DFT results

bare Co(0001) surface, reaction Ni(CO)4 → Ni(CO)3* + CO* (dissociative adsorption), 0.84 nm² surface cell by r2SCAN+rVV10 => TS bond length of the Ni–C bond that is cleaved 2.24 Å, lower bound on the imaginary mode frequency at the first-order saddle point 46 cm-1